CoNiSi (Pnma, no. 62) | GGA-PBE | total magnetic moment per atom: 0.03 μB/atom
RhCoCuNi (Pmm2, no. 25), Pmm2 ordering, 50% unlike pairs | GGA-PBE | total magnetic moment per atom: 0.83 μB/atom
Li3CoP2O8 (P2_1/m, no. 11) | r²SCAN | total magnetic moment per atom: 0.00 μB/atom
monoclinic sodium manganese(III) oxide | GGA-PBEsol | total magnetic moment per atom: 0.00 μB/atom
Sr2VTaO6 (P4/mmm, no. 123) | LAK | total magnetic moment per atom: 0.20 μB/atom
VMnP (P4/nmm, no. 129) | GGA-PBE | total magnetic moment per atom: 0.35 μB/atom
SrRu2SnO6 (Fm-3m, no. 225) | TPSS | total magnetic moment per atom: 0.37 μB/atom
Mn4GaP8 (I4_1/a, no. 88) | GGA-PBE | total magnetic moment per atom: 0.05 μB/atom